{"compound": "Si(001) surface with a 2×1 surface unit cell and H termination", "system": "reaction Si3H8(g) + H* → SiH3* + Si2H6(g) (exchange with a surface group; the molecule's Si atom gives one of its own H atoms to the leaving group, and takes the surface's) at a surface Si atom, 2.36 nm² surface cell", "method": "r²SCAN+rVV10", "lower bound on the size of the imaginary frequency along the reaction coordinate at the TS [1/cm]": 77}
{"compound": "SiO2(101) surface in the α-cristobalite phase with a silanol number of 4.9 OH/nm² (single silanols)", "system": "etch step (*O)3Si(OH) + H2O(g) → (*O)2Si(OH)2 + *OH (H2O breaking the Si-O back bond, with a neighbouring group of the surface as the proton's relay), 1.63 nm² surface cell", "method": "r²SCAN+rVV10", "lower limit for the imaginary reaction-coordinate frequency of the activated complex [1/cm]": 561}
{"compound": "β-Si3N4(0001) with 6.0 NH2 and 6.0 NH per nm²", "system": "etch step (*N)2(*NH)Zr(NH2) + HF(g) → (*N)2(*NH)ZrF + NH3(g) (HF replacing NH2; Zr in place of the reacting Si atom; the site also has a dative bond to *NH), 1.50 nm² cell", "method": "r²SCAN+rVV10", "remark": "the saddle covers only a later part of the step; the saddle may be that of another motion; so low a frequency is only rough", "lower limit for the imaginary reaction-coordinate frequency of the activated complex [1/cm]": 108}